Q: What does r2SCAN+rVV10 give for a surface W atom (bonded to 10 W, and to Cl and Hf of the adsorbate; level with the adsorbate-free surface's top heavy atom) beside reacted HfCp2Cl2 (split into C10H9ClHf (on W), H (on W) and Cl (on W)) on adsorbate-free W(110) (surface coverage 0.88 nm⁻²) (remark: other products may be lower)?
A: The length of the shortest tungsten–tungsten bond is 2.68 Å, the W-W bond length (max) is 3.27 Å, the surface–adsorbate W–Cl bond length is 2.63 Å and the surface–adsorbate W–Hf bond length is 3.02 Å.